Within r²SCAN, Gd3PdAl5 (P-62m) is found to have a size of the spin polarisation at Fermi level of 6 %.
CoFe2Se4 (C2/m) was studied in r²SCAN, where its size of the spin polarisation at Fermi level equals 35 %.
Fe2Si (P-3m1) was studied in r²SCAN, where its size of the spin polarisation at Fermi level equals 80 %.
Within r2SCAN+rVV10, UPdSb (P6_3/mmc) is found to have a size of the spin polarisation at Fermi level of 96 %.
EuCo2As2 (I4/mmm) was studied in r²SCAN, where its size of the spin polarisation at Fermi level equals 27 % and its lead of parallel spins over the best other order equals 13 meV per magnetic atom.
Ti2Cr2AlC3 (P63/mmc) was studied in r²SCAN, where its size of the spin polarisation at Fermi level equals 0.0 %.
Within r²SCAN, UVB4 (Cmmm) is found to have a size of the spin polarisation at Fermi level of 0.0 %.
GdTiGe (P4/nmm) was studied in r²SCAN, where its size of the spin polarisation at Fermi level equals 22 %.
Sc2Co (I4/mcm) was studied in r²SCAN, where its size of the spin polarisation at Fermi level equals 0.0 %.
GdAu2In (Fm-3m) was studied in r²SCAN, where its size of the spin polarisation at Fermi level equals 26 %.
Within r²SCAN, TiNiSi-type MnCoGe is found to have a size of the spin polarisation at Fermi level of 85 %.